Computed values

Q: What does Boltzmann equation in r2SCAN+rVV10 give for ordered Ga0.2Al0.8Sb in Imm2?
A: The off-diagonal share of the lattice thermal conductivity at 300 K from r2SCAN Boltzmann transport is 0.46 %, the κ_lat anisotropy (most conductive over least conductive direction) at T = 300 K in r2SCAN with a dispersion correction is 1.28, the lattice thermal conductivity along the least conductive direction at 300 K (dispersion-corrected r2SCAN) is 32.62 W/(m·K), the average frequency-normalised phonon broadening at 300 K from r2SCAN including dispersion interactions is 0.3 % and the average lattice thermal conductivity at 300 K from the Boltzmann transport equation with r2SCAN is 37.02 W/(m·K).

Q: What does AMSET without the carriers' screening of phonons (r2SCAN's bands fitted to HSE06's, with spin-orbit coupling) give for Mg2ZnBN3 in P63/mmc?
A: The Fröhlich scattering fraction for holes in the impurity-free crystal at 900 K is 96 %, the p-type power factor anisotropy at 900 K (AMSET, best-axis peak over worst-axis value at the same doping) is 1000, the doping-optimised p-type AMSET power factor along the most favourable axis at 900 K is 13.2 μW/(cm K²), the electrical conductivity σ computed with AMSET for 10¹⁹ cm⁻³ hole doping at 900 K is 7 S/cm and the μ_h (p = 10¹⁹ cm⁻³, 900 K, AMSET) is 5 cm2/V·s.

Q: What does r2SCAN+rVV10 give for HoAl3Cl12 in P3112?
A: The ρ_calc is 2.37 g/cc and the formation energy ΔE_cp relative to the most competing phases is 37 meV atom⁻¹.

Q: What does r2SCAN+rVV10 give for Na3BiO(OH)4·2H2O in P-1?
A: The ρ_calc is 3.66 g/cc, the formation energy ΔE_cp relative to the most competing phases is -13 meV atom⁻¹ and the cohesion energy is 3.68 eV per atom.